First-principles data

crystal  symmetry  system  functional  remark  result  experimental value
CaSnZn2O4  C2/m  -  LDA  doubtful: it includes the strain energy of another functional's geometry  formation energy -1.88 eV per atom  -
Ca3SO6  P21/m  -  rev-vdW-DF2  -  formation energy -2.63 eV per atom  -
CoCu  P-6m2  biaxially strained by -2.4% in the (11-20) plane, cell otherwise fixed  PBEsol  -  density of states within about 0.2 eV of the Fermi level 1.065 states/eV per atom; mean Fermi velocity 3.038 10⁵ m/s; spin polarisation near the Fermi level -66.76 %; largest spin moment on one atom 1.493 μB; mean in-plane stress, positive in tension -11.10 GPa  -
CoPdSi2  Pmc21  -  PBE  -  volume 13.3 Å³ per atom  -
Sr2SnNbO6  P4/mmm  -  SevenNet-0 (machine-learned potential)  -  elastic constant C44 52.73 GPa  -
Co4NiSi10  R-3m  -  PET-OMat-S (machine-learned potential)  without LO-TO splitting  highest zone-center phonon 379 cm⁻¹  -
ZrGeO4  P21/c  -  HSE06  -  theoretical band gap 4.31 eV  -
HgMnSi  F-43m  -  SevenNet-l3i5 (machine-learned potential)  not the ground state  lowest optical phonon at the zone centre (negative if imaginary) 125.6 cm⁻¹  -
NiFe  P-6m2  [1-100], [0001] shear strain component = +1.5%  optB88-vdW  -  density of states within about 0.2 eV of the Fermi level 0.952 states/eV per atom; mean Fermi velocity 3.098 10⁵ m/s; spin polarisation near the Fermi level -52.25 %; largest spin moment on one atom 2.430 μB; energy relative to the unstrained cell 0.501 meV/atom; shear stress 0.958 GPa  unstrained Fe0.5Ni0.5 (alloy, Fm-3m): ordered moment = 2.6 μB (for Fe, neutron diffraction and magnetometry)
Rb2AgInCl6 double perovskite  Fm-3m  biaxially strained by -1.5% in the (001) plane, cell otherwise fixed  r2SCAN  doubtful  hole mass (harmonic mean over directions) 0.650 m_e  -
CsYZr2O6  P4/mmm  cell parameters taken from CsYTi2O6  PBE  -  mean distance to the nearest neighbour 2.127 Å; mean distance from the Zr site to its 6 nearest neighbours 2.005 Å  -
SnSiO4  P21/c  -2.4% biaxial strain in the (001) plane  r2SCAN  -  electron effective mass 0.33 electron masses  -
NaBiSeTe  R3m  -  WC  doubtful: it includes the strain energy of another functional's geometry  formation energy -0.61 eV per atom  -
Ca2ZnP2  I4/mmm  -  PBEsol+D3(BJ)  without LO-TO splitting  highest zone-center phonon 439 cm⁻¹  -
NaAuRe2O8  I-4  -  PBEsol  -  volume 13.7 Å³ per atom  -
TaWAl6  P4/mmm  -  EAM (force field)  -  elastic constant C11 115.9 GPa; elastic constant C12 124.6 GPa; elastic constant C13 94.68 GPa; elastic constant C33 103.9 GPa; elastic constant C44 34.10 GPa  -